Simulation summary

We ran GW (G₀W₀@r2SCAN) on a nanosheet of ordered GeSe0.5Te0.5 (uniaxial strain ε_xx = -1.5%, x ∥ shortest lattice vector) and found that its theoretical bandgap energy is 0.95 eV.

We ran mBEEF on LaPtPd2Ga2 intermetallic (Cmmm, No. 65) and found that its density of states N(E) averaged over approximately E_F ± 0.2 eV is 0.447 states/eV per atom.

When ordered Sn0.25Si0.75O2 (Immm, No. 71) (-2.25% strain along the [100] axis, no transverse cell relaxation) is calculated with PBEsol, the m_e* is 0.37 m0.

We ran HSE12s on the hafnium titanium tungsten carbide HfTi3WC5 (R3m, No. 160) and found that its theoretical bandgap energy is 0.00 eV.